Simulation summary

## isolated neutral Li–Kr diatomic system, collision: head-on, energy: CM frame, electronic state: lowest found
scalar-relativistic MP2 results
remark: not checked against measurements
distance of closest approach (at 1 eV): 1.957 Å
distance of closest approach (at 3 eV): 1.660 Å
distance of closest approach (at 10 eV): 1.342 Å
distance of closest approach (at 30 eV): 1.039 Å
distance of closest approach (at 100 eV): 0.709 Å
distance of closest approach (at 300 eV): 0.4883 Å

## isolated neutral V–Au diatomic system, collision: head-on, energy: CM frame, electronic state: lowest found
scalar-relativistic MP2 results
remark: not checked against measurements
distance of closest approach (at 3000 eV): 0.4612 Å

## an isolated pair of neutral I and Ta atoms, lowest electronic state found, head-on collision, by centre-of-mass energy
scalar-relativistic PBE0 results
remark: not checked against measurements
distance of closest approach (at 1000 eV): 0.747 Å
distance of closest approach (at 3000 eV): 0.551 Å

## isolated neutral Sc–Zr diatomic system, collision: head-on, energy: CM frame, electronic state: lowest found
scalar-relativistic r²SCAN results
remark: not checked against measurements; r2SCAN's free Zr atom has a configuration that isn't the lowest in CCSD(T)
distance of closest approach (at 1 eV): 1.796 Å
distance of closest approach (at 3 eV): 1.699 Å
distance of closest approach (at 10 eV): 1.529 Å
distance of closest approach (at 30 eV): 1.314 Å
distance of closest approach (at 100 eV): 1.046 Å
distance of closest approach (at 300 eV): 0.810 Å

## an isolated pair of neutral Al and Si atoms, lowest electronic state found, head-on collision, by centre-of-mass energy
scalar-relativistic ωB97M-V results
remark: not checked against measurements
distance of closest approach (at 1000 eV): 0.3787 Å
distance of closest approach (at 3000 eV): 0.2321 Å

## isolated neutral Ca–Sb diatomic system, collision: head-on, energy: CM frame, electronic state: lowest found
scalar-relativistic PBE0 results
remark: not checked against measurements
distance of closest approach (at 1 eV): 2.211 Å
distance of closest approach (at 3 eV): 2.032 Å
distance of closest approach (at 10 eV): 1.751 Å
distance of closest approach (at 30 eV): 1.459 Å
distance of closest approach (at 100 eV): 1.142 Å
distance of closest approach (at 300 eV): 0.855 Å

## isolated neutral Rb–Cd diatomic system, collision: head-on, energy: CM frame, electronic state: lowest found
scalar-relativistic PBE0 results
remark: not checked against measurements
distance of closest approach (at 1 eV): 2.699 Å
distance of closest approach (at 3 eV): 2.293 Å
distance of closest approach (at 10 eV): 1.843 Å
distance of closest approach (at 30 eV): 1.501 Å
distance of closest approach (at 100 eV): 1.176 Å
distance of closest approach (at 300 eV): 0.923 Å

## isolated neutral Os–Bi diatomic system, collision: head-on, energy: CM frame, electronic state: lowest found
scalar-relativistic MP2 results
remark: not checked against measurements; lacks spin-orbit coupling, which matters here; less sure, as one determinant describes the pair poorly
distance of closest approach (at 10 eV): 1.790 Å
distance of closest approach (at 30 eV): 1.578 Å

## isolated neutral Kr–Ir diatomic system, collision: head-on, energy: CM frame, electronic state: lowest found
scalar-relativistic CCSD(T) results
remark: not checked against measurements; lacks spin-orbit coupling, which matters here
distance of closest approach (at 1 eV): 2.182 Å
distance of closest approach (at 3 eV): 1.946 Å
distance of closest approach (at 10 eV): 1.699 Å
distance of closest approach (at 30 eV): 1.453 Å
distance of closest approach (at 100 eV): 1.180 Å

## isolated neutral Ca–Pb diatomic system, collision: head-on, energy: CM frame, electronic state: lowest found
scalar-relativistic ωB97M-V results
remark: not checked against measurements; lacks spin-orbit coupling, which matters here
distance of closest approach (at 1 eV): 2.342 Å
distance of closest approach (at 3 eV): 2.151 Å
distance of closest approach (at 10 eV): 1.810 Å
distance of closest approach (at 30 eV): 1.501 Å
distance of closest approach (at 100 eV): 1.172 Å

## isolated neutral H–F diatomic system, collision: head-on, energy: CM frame, electronic state: lowest found
scalar-relativistic Hartree-Fock results
remark: not checked against measurements
distance of closest approach (at 1000 eV): 0.0824 Å

## isolated neutral Cu–Cs diatomic system, collision: head-on, energy: CM frame, electronic state: lowest found
scalar-relativistic Hartree-Fock results
remark: not checked against measurements
distance of closest approach (at 3000 eV): 0.4591 Å

## isolated neutral S–Sc diatomic system, collision: head-on, energy: CM frame, electronic state: lowest found
scalar-relativistic MP2 results
remark: not checked against measurements; less sure, as one determinant describes the pair poorly
distance of closest approach (at 10 eV): 1.427 Å

## isolated neutral Au–Pb diatomic system, collision: head-on, energy: CM frame, electronic state: lowest found
scalar-relativistic LDA results
remark: not checked against measurements; lacks spin-orbit coupling, which matters here
distance of closest approach (at 1 eV): 1.987 Å
distance of closest approach (at 3 eV): 1.918 Å
distance of closest approach (at 10 eV): 1.773 Å
distance of closest approach (at 30 eV): 1.576 Å
distance of closest approach (at 100 eV): 1.315 Å

## isolated neutral F–Sn diatomic system, collision: head-on, energy: CM frame, electronic state: lowest found
scalar-relativistic ωB97M-V results
remark: not checked against measurements
distance of closest approach (at 1 eV): 1.472 Å
distance of closest approach (at 3 eV): 1.427 Å
distance of closest approach (at 10 eV): 1.320 Å
distance of closest approach (at 30 eV): 1.164 Å
distance of closest approach (at 100 eV): 0.936 Å
distance of closest approach (at 300 eV): 0.699 Å

## isolated neutral Ge–In diatomic system, collision: head-on, energy: CM frame, electronic state: lowest found
scalar-relativistic LDA results
remark: not checked against measurements
distance of closest approach (at 1000 eV): 0.640 Å